Simulation summary

rSCAN run on ordered Li2Sn0.5Si0.5S3 (P1) (remark: doubtful: it includes the strain energy of another functional's geometry) finished: mixing energy relative to Li2SiS3 and Li2SnS3 in the Cc structure = 2.876 meV/atom